Relaxed structures from a DFT study of Ir on Ga's site in InGaAs2 (P-4m2)

They can include metastable forms and reference structures, such as a clean host or a free molecule. Learned potentials proposed many of the starting structures, and made any amorphous part.

A periodic cell (As128Ga63In64Ir, charge +2), relaxed in HSE06:
256
Lattice="-16.6389 0 11.8529 16.6389 0 11.8529 0 16.6389 -11.8529" pbc="T T T"
As -0.012 14.552 -10.26
As -2.088 16.627 -7.519
In -0.007 12.477 -5.933
In -4.178 16.637 -5.91
In 8.336 16.637 -5.911
As 0 6.24 -4.336
As -4.161 10.397 -4.331
As 0 10.401 -4.335
As 4.159 10.401 -4.335
As -8.328 14.565 -4.324
As -4.165 14.554 -4.329
As 0.011 14.561 -4.345
As 4.148 14.561 -4.345
As 8.324 14.554 -4.329
Ga -2.068 6.244 -2.958
Ga 2.079 6.256 -2.977
Ga -6.24 10.399 -2.964
Ga -2.081 10.407 -2.969
Ga 2.079 10.41 -2.972
Ga 6.24 10.407 -2.969
Ga -6.248 14.558 -2.958
Ga -2.085 14.571 -2.969
Ga 2.079 14.567 -2.962
Ga 6.244 14.571 -2.969
Ga 10.407 14.558 -2.958
As -2.085 8.324 -1.598
As 2.079 8.326 -1.601
As -6.238 12.478 -1.596
As -2.075 12.487 -1.603
As 2.079 12.484 -1.599
As 6.234 12.487 -1.603
In -4.163 4.166 0.007
In 0.02 4.185 -0.008
In 4.138 4.185 -0.007
In -4.164 8.326 -0.001
In -0.003 8.336 -0.016
In 4.161 8.337 -0.016
In 8.322 8.326 -0.001
In -8.316 12.472 -0.001
In -4.157 12.484 -0.005
In 0 12.484 -0.004
In 4.159 12.484 -0.004
In 8.316 12.484 -0.005
In -12.5 16.614 -0.007
In -8.318 16.633 0.007
In 12.476 16.633 0.007
As -4.143 2.08 1.594
As -8.322 6.241 1.595
As -4.167 6.246 1.595
As -0.013 6.247 1.593
As 4.171 6.247 1.593
As 8.325 6.246 1.594
As -12.477 10.399 1.594
As -8.32 10.395 1.592
As -4.161 10.403 1.592
As -0.003 10.4 1.594
As 4.161 10.4 1.594
As 8.319 10.404 1.592
As 12.478 10.395 1.592
As -12.468 14.552 1.593
As -8.314 14.553 1.594
As -4.159 14.558 1.595
As -0.001 14.557 1.596
As 4.16 14.557 1.596
As 8.317 14.558 1.595
As 12.473 14.553 1.595
As 0.087 2.08 1.672
As 4.07 2.08 1.672
Ga 2.079 6.259 2.911
Ga -14.56 14.54 2.911
Ga -6.234 2.08 2.976
Ga -2.101 2.08 3.016
Ir 2.078 2.08 2.963
Ga 6.259 2.08 3.016
Ga -10.4 6.24 2.963
Ga -6.246 6.244 2.965
Ga 10.404 6.244 2.965
Ga -2.096 6.255 2.963
Ga 6.254 6.255 2.963
Ga -10.395 10.394 2.961
Ga -6.24 10.399 2.963
Ga -2.085 10.405 2.961
Ga 2.079 10.393 2.951
Ga 6.243 10.405 2.961
Ga 10.399 10.399 2.963
Ga -10.384 14.543 2.963
Ga 14.543 14.544 2.963
Ga -6.235 14.554 2.965
Ga -2.081 14.559 2.963
Ga 2.079 14.553 2.959
Ga 6.239 14.559 2.963
Ga 10.393 14.555 2.965
As 2.079 0.089 4.255
As 2.079 4.071 4.255
As -6.241 4.162 4.332
As -2.088 4.172 4.334
As 6.246 4.172 4.334
As -10.399 8.318 4.331
As -6.245 8.32 4.334
As -2.087 8.326 4.332
As 2.079 8.302 4.333
As 6.245 8.326 4.332
As 10.403 8.32 4.334
As -14.56 12.497 4.333
As -10.394 12.473 4.332
As -6.236 12.479 4.334
As -2.081 12.481 4.331
As 2.079 12.469 4.33
As 6.24 12.481 4.331
As 10.394 12.479 4.334
As 14.552 12.473 4.332
As -10.393 16.627 4.334
As -6.24 16.636 4.332
As 2.079 16.635 4.328
As 10.398 16.637 4.332
In -8.325 0.001 5.93
In -0.027 0.021 5.934
In 4.185 0.02 5.934
In -0.027 4.14 5.934
In 4.185 4.14 5.934
In -8.325 4.159 5.93
In -4.178 4.162 5.943
In 8.336 4.162 5.942
In 12.483 4.159 5.929
In -12.479 8.323 5.921
In -8.325 8.317 5.931
In -4.167 8.323 5.928
In -0.007 8.322 5.92
In 4.165 8.322 5.92
In 8.325 8.323 5.927
In 12.483 8.316 5.931
In 16.638 8.323 5.921
In -12.473 12.476 5.92
In -8.313 12.475 5.927
In -4.155 12.482 5.931
In -0.001 12.476 5.921
In 4.16 12.476 5.921
In 8.314 12.482 5.931
In 12.472 12.475 5.927
As -12.48 2.08 7.515
As -8.326 2.08 7.525
As -4.167 2.08 7.527
As 0 2.08 7.535
As 4.158 2.08 7.535
As 8.325 2.08 7.527
As 12.484 2.08 7.525
As -12.481 6.24 7.517
As -8.328 6.234 7.529
As -4.166 6.245 7.525
As 0.01 6.238 7.508
As 4.148 6.238 7.508
As 8.324 6.244 7.524
As 12.486 6.234 7.529
As -8.319 10.398 7.522
As -4.161 10.401 7.522
As 0 10.398 7.518
As 4.159 10.398 7.518
As 8.32 10.401 7.521
As -4.152 14.565 7.529
As 0.001 14.559 7.517
As 4.158 14.559 7.517
Ga -10.408 2.08 8.888
Ga -6.252 2.08 8.898
Ga -2.098 2.08 8.903
Ga 2.079 2.08 8.908
Ga 6.256 2.08 8.903
Ga 10.41 2.08 8.897
Ga -10.413 6.244 8.895
Ga -6.249 6.241 8.896
Ga -2.085 6.228 8.885
Ga 2.079 6.232 8.891
Ga 6.243 6.228 8.884
Ga 10.407 6.24 8.895
Ga -6.24 10.4 8.89
Ga -2.081 10.392 8.884
Ga 2.079 10.389 8.881
Ga 6.24 10.392 8.884
Ga 2.079 14.542 8.876
Ga -2.068 14.555 8.895
Ga 6.227 14.555 8.895
As -14.56 4.158 10.245
As 6.234 8.312 10.25
As -10.403 0.011 10.271
As -6.242 0 10.261
As -2.081 0.001 10.262
As 2.079 0 10.264
As 6.24 0.001 10.262
As 10.401 0.001 10.261
As -10.403 4.148 10.271
As 14.561 4.148 10.271
As -6.243 4.159 10.261
As -2.081 4.159 10.262
As 2.079 4.16 10.264
As 6.239 4.159 10.262
As 10.401 4.159 10.261
As -10.396 8.324 10.255
As -6.239 8.321 10.258
As -2.075 8.312 10.25
As 2.079 8.315 10.254
As 10.397 8.32 10.257
As -6.242 12.478 10.257
As -2.085 12.475 10.255
As 2.079 12.473 10.252
As 6.244 12.474 10.255
In -4.158 8.315 11.848
In 0 8.315 11.849
In 4.159 8.315 11.849
In 8.316 8.315 11.848
In -0.003 12.462 11.837
In 4.161 12.462 11.837
In 0.02 16.614 11.846
In -4.164 -0.001 11.857
In -0.002 0 11.858
In 4.16 0 11.858
In 8.323 -0.001 11.857
In -8.318 4.166 11.86
In -4.165 4.16 11.858
In -0.002 4.16 11.859
In 4.16 4.16 11.858
In 8.323 4.16 11.857
In -4.164 12.473 11.852
As -8.338 2.08 13.446
As -4.171 2.08 13.449
As 8.329 2.08 13.449
As -4.159 6.241 13.448
As -0.001 6.242 13.449
As 4.16 6.242 13.449
As -0.003 10.399 13.447
As -0.004 2.08 13.45
As 4.163 2.08 13.45
Ga -6.247 2.08 14.828
Ga -2.086 2.08 14.819
Ga 2.079 2.08 14.815
Ga 6.245 2.08 14.819
Ga -2.081 6.24 14.816
Ga 2.079 6.245 14.812
Ga -2.085 10.394 14.814
Ga 2.079 10.406 14.804
As -2.082 -0.001 16.182
As 6.241 0 16.182
As -6.24 4.162 16.185
As -2.082 4.16 16.182
As 2.079 4.163 16.181
As 6.241 4.16 16.182
As -2.081 8.317 16.184
As 2.079 8.33 16.183
In -4.155 0 17.782
In 0 -0.001 17.773
In 4.159 -0.001 17.773
In -0.001 4.161 17.773
In 4.159 4.161 17.773
As -0.001 2.08 19.368
Ga -2.072 2.08 20.74
Ga 2.079 2.08 20.724
As -2.078 0.011 22.124
As 2.079 0.002 22.098

A periodic cell (As128Ga63In64Ir, charge +1, net moment 1 μB), relaxed in HSE06:
256
Lattice="-16.6389 0 11.8529 16.6389 0 11.8529 0 16.6389 -11.8529" pbc="T T T"
In 0.027 16.628 -11.822
As -0.006 14.534 -10.258
As 2.079 16.623 -7.64
As -2.084 16.625 -7.521
In -0.007 12.469 -5.929
In -4.17 16.637 -5.918
In 8.328 16.637 -5.919
As 0.001 6.236 -4.329
As -4.162 10.397 -4.333
As -0.002 10.395 -4.331
As 4.161 10.395 -4.331
As -8.33 14.566 -4.321
As -4.166 14.556 -4.331
As 0.01 14.561 -4.349
As 4.148 14.561 -4.35
As 8.324 14.556 -4.331
Ga 2.079 6.247 -2.964
Ga -6.24 10.399 -2.964
Ga -2.083 10.403 -2.968
Ga 2.079 10.405 -2.968
Ga -6.247 14.56 -2.959
Ga -2.081 14.569 -2.974
Ga 2.079 14.562 -2.968
Ga 6.239 14.569 -2.975
Ga 10.405 14.56 -2.959
Ga -2.068 6.236 -2.95
Ga -10.413 14.562 -2.95
As -2.087 8.324 -1.597
As 2.079 8.326 -1.597
As -6.239 12.479 -1.595
As -2.077 12.487 -1.605
As 2.079 12.484 -1.6
As 6.235 12.487 -1.605
In -4.158 4.162 0.007
In 0.028 4.17 0.031
In 4.131 4.17 0.031
In -4.164 8.324 0.001
In -0.005 8.339 -0.012
In 4.164 8.34 -0.013
In 8.323 8.324 0
In -8.316 12.475 0.001
In -4.157 12.484 -0.005
In -0.001 12.488 -0.005
In 4.16 12.488 -0.005
In 8.315 12.484 -0.005
In 12.475 12.475 0.001
In -12.508 16.628 0.031
In -8.323 16.636 0.007
In 12.481 16.636 0.007
As -4.129 2.08 1.599
As -8.324 6.237 1.592
As -4.166 6.244 1.596
As 8.324 6.244 1.596
As -0.006 6.264 1.595
As 4.165 6.264 1.595
As -12.478 10.389 1.593
As -8.32 10.394 1.593
As -4.161 10.404 1.593
As -0.002 10.41 1.593
As 4.161 10.41 1.593
As 8.319 10.404 1.593
As 12.478 10.394 1.593
As -12.475 14.535 1.595
As -8.315 14.554 1.596
As -4.157 14.562 1.592
As 0 14.564 1.592
As 4.158 14.564 1.592
As 8.315 14.561 1.592
As 12.473 14.554 1.596
As 0.12 2.079 1.687
As 4.038 2.08 1.687
Ga 2.079 6.327 2.936
Ga -14.56 14.472 2.936
Ga -6.226 2.08 2.971
Ga -2.065 2.08 3.006
Ga 6.223 2.08 3.006
Ga -6.246 6.241 2.963
Ga -2.088 6.255 2.961
Ga 6.247 6.255 2.961
Ga -10.398 10.391 2.961
Ga -6.24 10.399 2.963
Ga -2.082 10.408 2.961
Ga 2.079 10.429 2.955
Ga 6.241 10.408 2.961
Ga 10.399 10.399 2.963
Ga -10.392 14.544 2.961
Ga 14.55 14.543 2.961
Ga -6.235 14.557 2.963
Ga -2.079 14.563 2.962
Ga 2.079 14.569 2.96
Ga 6.237 14.563 2.962
Ga 10.393 14.557 2.963
Ir 2.079 2.08 3.059
As 2.08 4.175 4.214
As -6.242 4.161 4.333
As -2.084 4.173 4.332
As 6.242 4.173 4.332
As -10.4 8.314 4.332
As -6.246 8.318 4.333
As -2.086 8.328 4.331
As 6.244 8.328 4.331
As 10.404 8.318 4.333
As 2.079 8.363 4.34
As -14.56 12.436 4.34
As -10.395 12.471 4.331
As -6.235 12.48 4.333
As -2.08 12.485 4.332
As 2.079 12.496 4.333
As 6.239 12.485 4.332
As 10.393 12.48 4.333
As 14.553 12.47 4.331
As -10.397 16.626 4.332
In -8.325 0.003 5.932
In 0.004 0.004 5.903
In 4.154 0.004 5.903
In -12.48 4.157 5.927
In -8.325 4.157 5.932
In -4.17 4.162 5.934
In 0.005 4.156 5.903
In 4.154 4.156 5.904
In 8.328 4.162 5.934
In 12.483 4.157 5.932
In -12.479 8.316 5.926
In -8.325 8.313 5.932
In -4.166 8.322 5.926
In -0.007 8.33 5.924
In 4.166 8.33 5.924
In 8.325 8.322 5.926
In 12.484 8.313 5.932
In 16.637 8.316 5.926
In -12.473 12.469 5.923
In -8.314 12.476 5.926
In -4.155 12.485 5.932
In -0.002 12.483 5.926
In 4.16 12.483 5.926
In 8.313 12.485 5.932
In 12.472 12.476 5.926
As -12.482 2.08 7.526
As -8.329 2.08 7.531
As -4.165 2.08 7.521
As 0.01 2.08 7.499
As 4.149 2.08 7.499
As 8.324 2.08 7.521
As 12.487 2.08 7.531
As -12.482 6.236 7.524
As -8.33 6.232 7.532
As -4.165 6.242 7.522
As 0.01 6.238 7.503
As 4.149 6.238 7.504
As 8.324 6.242 7.522
As 12.488 6.232 7.532
As -8.318 10.398 7.52
As -4.162 10.401 7.52
As -0.002 10.404 7.522
As 4.161 10.404 7.522
As 8.321 10.401 7.52
As -4.151 14.566 7.532
As 0.001 14.562 7.524
As 4.157 14.562 7.524
Ga -14.56 2.08 8.893
Ga -10.411 2.08 8.902
Ga -6.248 2.08 8.895
Ga -2.081 2.08 8.879
Ga 2.079 2.08 8.883
Ga 6.239 2.08 8.879
Ga 10.406 2.08 8.895
Ga 14.569 2.08 8.902
Ga -10.413 6.236 8.903
Ga -6.247 6.239 8.894
Ga -2.081 6.23 8.878
Ga 2.079 6.236 8.885
Ga 6.239 6.23 8.879
Ga 10.405 6.239 8.894
Ga -10.397 10.403 8.885
Ga -6.24 10.399 8.889
Ga -2.083 10.395 8.885
Ga 2.079 10.394 8.885
Ga 6.242 10.395 8.885
Ga -2.068 14.562 8.903
Ga 2.079 14.551 8.889
As -2.077 8.311 10.248
As 6.235 8.311 10.248
As -10.416 0.01 10.286
As -6.244 0.001 10.262
As -2.078 0.005 10.25
As 2.079 0.003 10.251
As 6.237 0.005 10.25
As 10.402 0.001 10.262
As -10.416 4.149 10.286
As 14.575 4.149 10.286
As -14.56 4.161 10.262
As -6.244 4.158 10.262
As -2.078 4.155 10.25
As 2.079 4.157 10.251
As 6.237 4.155 10.25
As 10.402 4.158 10.262
As -10.394 8.324 10.256
As -6.239 8.32 10.257
As 2.079 8.315 10.253
As 10.397 8.32 10.258
As -6.242 12.479 10.257
As -2.087 12.474 10.256
As 2.079 12.473 10.256
As 6.245 12.474 10.256
In 0 0.003 11.849
In 4.158 0.003 11.849
In 0 4.156 11.849
In 4.158 4.156 11.849
In -4.157 8.314 11.848
In -0.001 8.31 11.848
In 4.16 8.31 11.848
In 8.315 8.314 11.848
In -0.005 12.459 11.84
In 4.164 12.459 11.84
In -4.16 0.002 11.85
In 8.318 0.002 11.85
In -8.323 4.163 11.86
In -4.16 4.157 11.85
In 8.318 4.157 11.85
As -4.173 2.08 13.448
As -0.004 2.08 13.447
As 4.163 2.08 13.447
As 8.331 2.08 13.448
As -4.157 6.237 13.445
As 0 6.234 13.445
As 4.158 6.234 13.445
As -0.002 10.389 13.446
As -8.352 2.08 13.452
Ga -6.255 2.08 14.824
Ga -2.086 2.08 14.817
Ga 2.079 2.08 14.815
Ga 6.245 2.08 14.817
Ga -6.235 6.241 14.816
Ga -2.079 6.236 14.815
Ga 2.079 6.229 14.813
Ga 6.237 6.236 14.815
Ga -2.083 10.391 14.814
Ga 2.079 10.37 14.808
As -6.239 -0.001 16.186
As -2.081 0.002 16.185
As 2.079 0.005 16.185
As 6.239 0.002 16.185
As 10.397 -0.001 16.186
As -6.239 4.161 16.186
As -2.081 4.158 16.185
As 2.079 4.155 16.185
As 6.239 4.158 16.185
As -2.08 8.314 16.185
As 2.079 8.302 16.186
In -4.156 0.003 17.784
In -0.001 0.003 17.78
In 4.159 0.003 17.78
In -0.001 4.157 17.78
As 0.001 2.08 19.379
As -2.064 0.01 22.138
As 2.079 -0.001 22.115

A periodic cell (As128Ga63In64Ir), relaxed in r2SCAN:
256
Lattice="-16.6122 0 11.8448 16.6122 0 11.8448 0 16.6122 -11.8448" pbc="T T T"
As 0.002 14.498 -10.241
As 2.076 16.505 -7.685
As -2.077 16.598 -7.522
In 0.039 16.601 -5.979
In 4.113 16.601 -5.978
In -0.008 12.439 -5.921
In -4.155 16.61 -5.923
As 0.002 6.222 -4.312
As -4.157 10.381 -4.326
As -0.005 10.371 -4.318
As 4.156 10.371 -4.318
As -8.317 14.545 -4.311
As -4.159 14.534 -4.326
As 0.01 14.537 -4.347
As 4.142 14.537 -4.347
As 8.311 14.534 -4.326
Ga -6.23 10.383 -2.962
Ga -2.082 10.382 -2.963
Ga 2.076 10.381 -2.96
Ga -6.235 14.537 -2.958
Ga -2.073 14.543 -2.979
Ga 2.076 14.534 -2.973
Ga 6.225 14.543 -2.979
Ga 10.387 14.537 -2.958
Ga -2.064 6.218 -2.939
Ga 2.076 6.225 -2.944
Ga -10.397 14.547 -2.939
As -2.085 8.31 -1.599
As 2.076 8.311 -1.595
As -6.228 12.459 -1.599
As -2.074 12.468 -1.611
As 2.076 12.463 -1.604
As 6.226 12.468 -1.611
In -4.147 4.153 0.007
In -4.158 8.308 0.003
In -0.009 8.327 -0.007
In 4.161 8.327 -0.008
In 8.31 8.308 0.003
In -8.303 12.457 0.003
In -4.148 12.465 -0.005
In -0.002 12.472 -0.007
In 4.154 12.472 -0.007
In 8.3 12.465 -0.005
In 12.454 12.457 0.003
In 0.033 0.016 0.077
In 0.033 4.139 0.076
In 4.119 4.139 0.077
As -4.113 2.077 1.607
As -8.314 6.224 1.593
As -4.159 6.233 1.601
As 8.311 6.233 1.601
As 0.001 6.268 1.604
As 4.15 6.269 1.603
As -12.459 10.363 1.596
As -8.308 10.377 1.597
As -4.153 10.388 1.597
As -0.001 10.403 1.596
As 4.153 10.403 1.596
As 8.305 10.389 1.597
As 12.459 10.377 1.597
As -12.462 14.497 1.603
As -8.302 14.533 1.601
As -4.147 14.542 1.593
As 0.001 14.549 1.592
As 4.151 14.549 1.592
As 8.299 14.542 1.593
As 12.454 14.533 1.601
As 0.164 2.078 1.732
As 3.989 2.077 1.731
Ga -6.211 2.076 2.965
Ga -2.03 2.076 2.989
Ga 6.183 2.076 2.989
Ga -6.237 6.228 2.959
Ga -2.077 6.244 2.957
Ga 6.229 6.244 2.957
Ga 2.076 6.39 2.966
Ga -10.384 10.371 2.961
Ga -6.23 10.383 2.961
Ga -2.076 10.394 2.961
Ga 6.228 10.394 2.961
Ga 10.382 10.383 2.961
Ga 2.076 10.455 2.958
Ga -14.536 14.373 2.965
Ga -10.384 14.52 2.957
Ga -6.224 14.537 2.959
Ga -2.073 14.544 2.959
Ga 6.224 14.544 2.959
Ga 10.376 14.537 2.958
Ga 14.535 14.52 2.957
Ga 2.076 14.567 2.958
Ir 2.077 2.074 3.187
As 2.075 4.258 4.16
As -6.233 4.153 4.325
As -2.078 4.167 4.322
As 6.229 4.167 4.322
As -10.385 8.296 4.325
As -6.238 8.303 4.324
As -2.082 8.317 4.323
As 6.234 8.317 4.324
As 10.389 8.303 4.324
As 2.076 8.42 4.344
As -14.536 12.344 4.344
As -10.378 12.448 4.324
As 14.53 12.447 4.324
As -6.223 12.462 4.324
As -2.075 12.47 4.325
As 2.076 12.509 4.33
As 6.227 12.47 4.325
As 10.375 12.462 4.324
As -10.384 16.598 4.322
In -8.311 0.005 5.93
In -12.46 4.146 5.933
In -8.311 4.148 5.93
In 12.463 4.148 5.93
In -4.155 4.156 5.922
In 0.038 4.166 5.866
In 4.113 4.166 5.865
In 8.307 4.156 5.922
In -12.459 8.294 5.928
In -8.313 8.297 5.929
In -4.159 8.309 5.919
In -0.008 8.326 5.924
In 4.159 8.326 5.924
In 8.311 8.309 5.919
In 12.464 8.297 5.929
In 16.61 8.294 5.928
In -12.453 12.439 5.924
In -8.301 12.457 5.92
In -4.148 12.468 5.929
In -0.002 12.472 5.928
In 4.154 12.472 5.927
In 8.3 12.468 5.929
In 12.453 12.457 5.92
In -8.306 16.61 5.922
As -12.464 2.077 7.539
As -8.319 2.077 7.537
As -4.158 2.077 7.514
As 0.017 2.077 7.464
As 4.135 2.077 7.464
As 8.31 2.077 7.514
As 12.47 2.077 7.537
As -12.463 6.222 7.533
As -8.317 6.221 7.534
As -4.159 6.232 7.519
As 0.009 6.229 7.498
As 4.142 6.229 7.497
As 8.311 6.232 7.519
As 12.469 6.221 7.534
As -8.304 10.381 7.518
As -4.157 10.385 7.518
As -0.005 10.395 7.526
As 4.156 10.395 7.526
As 8.308 10.385 7.518
As -4.143 14.545 7.534
As 0.002 14.544 7.533
As 4.149 14.544 7.533
Ga -2.063 2.076 8.847
Ga 2.076 2.077 8.85
Ga 6.215 2.076 8.847
Ga -14.536 2.076 8.914
Ga -10.395 2.076 8.911
Ga -6.234 2.077 8.886
Ga 10.385 2.076 8.886
Ga 14.547 2.076 8.911
Ga -10.397 6.218 8.906
Ga -6.235 6.228 8.887
Ga -2.074 6.222 8.866
Ga 2.076 6.232 8.872
Ga 6.225 6.222 8.865
Ga 10.387 6.228 8.887
Ga -10.378 10.382 8.881
Ga -6.23 10.383 8.883
Ga -2.082 10.383 8.881
Ga 2.076 10.384 8.884
Ga 6.234 10.383 8.881
Ga -2.064 14.547 8.906
Ga 2.076 14.54 8.9
As -2.072 0.008 10.226
As 2.076 0.006 10.226
As 6.223 0.008 10.226
As -2.072 4.145 10.226
As 2.076 4.148 10.226
As 6.223 4.145 10.226
As -10.375 8.31 10.246
As -6.228 8.306 10.246
As -2.074 8.298 10.233
As 2.076 8.302 10.24
As 6.226 8.297 10.233
As 10.38 8.306 10.246
As -6.232 12.459 10.246
As -2.085 12.455 10.246
As 2.076 12.454 10.25
As 6.237 12.455 10.246
As -10.413 0.01 10.289
As -6.234 0.002 10.251
As 10.386 0.002 10.251
As -10.413 4.143 10.288
As 14.565 4.143 10.289
As -14.536 4.155 10.275
As -6.234 4.151 10.251
As 10.386 4.151 10.251
As 2.076 16.61 10.275
In -4.147 0.005 11.835
In 0.002 0.007 11.83
In 4.15 0.007 11.83
In 8.299 0.005 11.835
In -4.147 4.148 11.835
In 0.002 4.147 11.83
In 4.15 4.147 11.83
In 8.299 4.148 11.835
In -4.148 8.301 11.839
In -0.003 8.294 11.838
In 4.154 8.294 11.838
In 8.3 8.301 11.84
In -0.009 12.439 11.837
In 4.161 12.439 11.837
In -12.494 0.015 11.922
In -8.313 0.001 11.851
In 12.465 0.001 11.851
In -8.313 4.153 11.851
As -4.165 2.077 13.442
As -0.003 2.077 13.438
As 4.155 2.077 13.438
As 8.317 2.077 13.442
As -4.147 6.224 13.438
As 0.001 6.217 13.437
As 4.15 6.217 13.437
As -0.001 10.363 13.441
As -8.347 2.077 13.451
Ga -6.25 2.077 14.81
Ga -2.081 2.077 14.805
Ga 2.076 2.077 14.805
Ga 6.233 2.077 14.805
Ga -6.224 6.228 14.803
Ga -2.072 6.222 14.804
Ga 2.076 6.198 14.803
Ga 6.224 6.222 14.804
Ga 2.076 10.309 14.803
Ga -2.076 10.371 14.805
As -6.227 0 16.17
As -2.075 0.004 16.172
As 2.076 0.015 16.175
As 6.227 0.004 16.172
As 10.379 0 16.17
As -2.075 4.149 16.172
As 2.076 4.138 16.176
As 6.227 4.149 16.172
As -6.227 4.153 16.17
As -2.075 8.296 16.17
As 2.076 8.255 16.175
In -4.149 0.005 17.775
In 0 0.007 17.777
In 4.152 0.008 17.777
In 0 4.146 17.777
As 0.004 2.077 19.384
As -2.047 0.01 22.134
